DFT results

With r²SCAN+rVV10, we obtain for BiGaS3 (P21/m) a V/N of 25.7 Å³ per atom.